DFT results

Q: What does SevenNet-0 (machine-learned potential) give for Mg3SnO4 (Pm-3m) (remark: without LO-TO splitting)?
A: The highest zone-center phonon frequency is 271 cm⁻¹.

Task: estimate the DFT-PBEsol result for an isolated sheet of VSe2 (uniaxially strained by +1% along a shortest lattice vector, transverse dimensions unchanged) (remark: not the ground state; doubtful).
Answer: net magnetic moment 0.10 μB per atom

Q: What does HSEsol give for InScO3 (R32)?
A: The computed smallest direct gap is 4.644 eV.

Q: What does rVV10 give for Pb4GeSn3 (P2)?
A: The volume is 39.1 Å³ per atom.

Task: estimate the DFT-PBEsol result for AgHf2Sb3 (P-4m2).
Answer: bulk modulus 104 GPa

Task: estimate the DFT (LDA) result for InBPAs (R3m).
Answer: lowest optical phonon at the zone centre (negative if imaginary) 72.86 cm⁻¹

Q: What does DFT (r2SCAN) give for Cd3Se2Te (Cmc21)?
A: The volume is 30.9 Å³ per atom.

Task: estimate the DFT (r2SCAN) result for MgZn2O3 (P3m1) (-0.75% biaxial strain parallel to (0001)).
Answer: strain normal to the (0001) plane 0.764 %

Task: estimate the DFT-PBEsol result for ScCu2AlO4 (C2/m) (+1.5% biaxial strain parallel to (001)).
Answer: volume 11.5 Å³ per atom

Task: estimate the HSE03 result for MgScSe2I (I-4m2).
Answer: computed band gap 2.44 eV

Q: What does WC give for Ta2Co12P7 (P-6) (remark: doubtful: the average over energy may be far from the value at the Fermi level itself, and can even change the other way)?
A: The spin polarisation near the Fermi level is -13.09 %.

Task: estimate the PBE+D3(BJ) result for Zr2S3Te (P3m1) (under biaxial strain of +3% in the (0001) plane, other dimensions fixed).
Answer: mean distance to the nearest neighbour 2.654 Å, shortest distance from S to its first shell of neighbours 2.543 Å and longest distance from S to its first shell of neighbours 2.630 Å